Simulation summary

Task: estimate the ωB97M-V//ωB97X-D3(BJ) result for gaseous ZnFI (name: fluoroiodozinc).
Answer: Zn 4s character of the excess-electron orbital in the relaxed anion 55 %, I 5p character of the excess-electron orbital in the relaxed anion 19 %, F 2p character of the excess-electron orbital in the relaxed anion 6 %, excess-electron orbital weight outside the occupied free-atom shells (relaxed anion) 17 % and RMS orbital radius of the additional electron in the relaxed negative ion 2.2 Å

Q: What does ωB97M-V//ωB97X-D3(BJ) give for gaseous ZnCl(dmae) (name: chloro(2-dimethylaminoethoxo)zinc)?
A: The Zn 4s character of the excess-electron orbital in the relaxed anion is 54 %, the Cl 3p character of the excess-electron orbital in the relaxed anion is 8 %, the O 2p character of the excess-electron orbital in the relaxed anion is 5 %, the excess-electron orbital weight outside the occupied free-atom shells (relaxed anion) is 24 % and the RMS orbital radius of the additional electron in the relaxed negative ion is 2.1 Å.

Q: What does ωB97M-V//ωB97X-D3(BJ) give for gaseous Zn(OH)(dmap) (name: (1-dimethylamino-2-propoxo)(hydroxo)zinc) (remark: the ion is at best metastable)?
A: The Zn 4s character of the excess-electron orbital in the relaxed anion is 50 %, the O 2p character of the excess-electron orbital in the relaxed anion is 12 %, the excess-electron orbital weight outside the occupied free-atom shells (relaxed anion) is 29 % and the RMS orbital radius of the additional electron in the relaxed negative ion is 2.2 Å.

Task: estimate the ωB97M-V//ωB97X-D3(BJ) result for gaseous ZnCl(OH) (name: chloro(hydroxo)zinc).
Answer: Zn 4s character of the excess-electron orbital in the relaxed anion 57 %, Cl 3p character of the excess-electron orbital in the relaxed anion 11 %, O 2p character of the excess-electron orbital in the relaxed anion 8 %, excess-electron orbital weight outside the occupied free-atom shells (relaxed anion) 21 % and RMS orbital radius of the additional electron in the relaxed negative ion 2.0 Å

Task: estimate the ωB97M-V//ωB97X-D3(BJ) result for gaseous ZnBr (name: zinc monobromide).
Answer: Zn 4s character of the excess-electron orbital in the relaxed anion 60 %, Br 4p character of the excess-electron orbital in the relaxed anion 33 %, excess-electron orbital weight outside the occupied free-atom shells (relaxed anion) 6 % and RMS orbital radius of the additional electron in the relaxed negative ion 2.3 Å

Task: estimate the ωB97M-V//ωB97X-D3(BJ) result for gaseous ZnH(OiPr) (name: hydrido(isopropoxo)zinc) (remark: the ion is at best metastable).
Answer: Zn 4s character of the excess-electron orbital in the relaxed anion 37 %, H 1s character of the excess-electron orbital in the relaxed anion 19 %, O 2p character of the excess-electron orbital in the relaxed anion 5 %, excess-electron orbital weight outside the occupied free-atom shells (relaxed anion) 36 % and RMS orbital radius of the additional electron in the relaxed negative ion 2.3 Å

Q: What does ωB97M-V//ωB97X-D3(BJ) give for gaseous Zn(CH2tBu)Cl (name: chloro(neopentyl)zinc)?
A: The Zn 4s character of the excess-electron orbital in the relaxed anion is 45 %, the C 2p character of the excess-electron orbital in the relaxed anion is 14 %, the Cl 3p character of the excess-electron orbital in the relaxed anion is 6 %, the C 2s character of the excess-electron orbital in the relaxed anion is 6 %, the excess-electron orbital weight outside the occupied free-atom shells (relaxed anion) is 28 % and the RMS orbital radius of the additional electron in the relaxed negative ion is 2.3 Å.

Q: What does ωB97M-V//ωB97X-D3(BJ) give for gaseous ZnMe(SiMe3) (name: methyl(trimethylsilyl)zinc) (remark: the ion is at best metastable)?
A: The Zn 4s character of the excess-electron orbital in the relaxed anion is 24 %, the Si 3p character of the excess-electron orbital in the relaxed anion is 11 %, the C 2p character of the excess-electron orbital in the relaxed anion is 6 %, the Si 3s character of the excess-electron orbital in the relaxed anion is 5 %, the excess-electron orbital weight outside the occupied free-atom shells (relaxed anion) is 49 % and the RMS orbital radius of the additional electron in the relaxed negative ion is 2.9 Å.

Q: What does ωB97M-V//ωB97X-D3(BJ) give for gaseous Zn(iPr) (name: isopropylzinc)?
A: The Zn 4s character of the excess-electron orbital in the relaxed anion is 41 %, the C 2p character of the excess-electron orbital in the relaxed anion is 29 %, the C 2s character of the excess-electron orbital in the relaxed anion is 6 %, the H 1s character of the excess-electron orbital in the relaxed anion is 4 %, the excess-electron orbital weight outside the occupied free-atom shells (relaxed anion) is 18 % and the RMS orbital radius of the additional electron in the relaxed negative ion is 2.5 Å.

Task: estimate the ωB97M-V//ωB97X-D3(BJ) result for gaseous ZnF (name: zinc monofluoride).
Answer: Zn 4s character of the excess-electron orbital in the relaxed anion 77 %, F 2p character of the excess-electron orbital in the relaxed anion 12 %, excess-electron orbital weight outside the occupied free-atom shells (relaxed anion) 9 % and RMS orbital radius of the additional electron in the relaxed negative ion 1.9 Å

Q: What does ωB97M-V//ωB97X-D3(BJ) give for gaseous ZnCl(OMe) (name: chloro(methoxo)zinc)?
A: The Zn 4s character of the excess-electron orbital in the relaxed anion is 57 %, the Cl 3p character of the excess-electron orbital in the relaxed anion is 11 %, the O 2p character of the excess-electron orbital in the relaxed anion is 6 %, the excess-electron orbital weight outside the occupied free-atom shells (relaxed anion) is 20 % and the RMS orbital radius of the additional electron in the relaxed negative ion is 2.0 Å.